Computed values

With PBEsol, we obtain for a (100)-oriented film of Sc2PdSi2 (about 13 Å thick, orientation given in the ordered crystal's axes, with magnesium in place of the outermost scandium) a WF of 4.13 eV.
With PBEsol, we obtain for Pt9Pd2Zn (P4/mmm) a DOS within ~0.4 eV of EF of 1.191 states/eV per atom.
Calculations on a Se_{Te} center (site 1 of 5) in Cd4Zn2STe5 (Cm) (1 out of 15) with CAM-B3LYP yield a calculated largest energy gap near the Fermi level of 3.869 eV and a calculated E_gap (HOMO-LUMO) of 3.869 eV.
Calculations on Mn substituting for Mg in MgZr3Ti2 (P4/mmm) (1 in 4) with EV93 yield a DOS within ~0.4 eV of EF of 1.222 states/eV per atom, a spin polarization near EF of -3.17 %, a total magnetization of the cell of 3.817 μ_B and a highest spin moment of any atom of 3.895 μ_B.
With r2SCAN, we obtain for a neutral Cu_{Ti} center (next to 5 Al, 7 Cu and 4 Ti) in TiCuAl (Amm2) (periodic cell with 36 atoms) a mean outward NN displacement Δr around the defect of -0.007 angstrom and a largest displacement magnitude among host-lattice atoms of 0.061 angstrom.
Calculations on an O_{N} center (site 1 of 2) in Al5N4As (Cm) (1 out of 12) with TM yield a DOS within ~0.4 eV of EF of 0.065 states/eV per atom.
With PBEsol, we obtain for a (100)-oriented film of BaPtGa3 (≈11 Å thick, Ga → In substitution at the outermost Ga sites) a DOS within ~0.2 eV of EF of 0.563 states/eV per atom.
Calculations on RbAgH2Br4 (I222) with HSE06 yield a calculated energy gap of 4.25 eV.